First-principles data

With vdW-DF3-opt2, we obtain for HfSi$_4$Ti$_2$W (space group Pmm2) a DOS near E$_F$ (about ±0.2 eV) of 0.494 states/eV per atom.